| Formula | Space group | Case | Method | Remark | Isotropic ³¹P hyperfine coupling a [MHz] | Axial ³¹P hyperfine coupling b (A∥ = a + 2b) [MHz] |
|---|---|---|---|---|---|---|
| zinc-blende GaP | F-43m | vacancy of Ga next to a vacancy of P, charge -3, spin 1/2, about Cs symmetry, nucleus: P with 4 Ga at 2.35 to 2.39 Å, 2.39 Å from the atom with the most spin, mean of 2 alike | PBEsol on HSE06 geometries | the isotropic part lacks core polarization; in a test radical the isotropic part was over 25% off the all-electron value | 114 | 13.9 |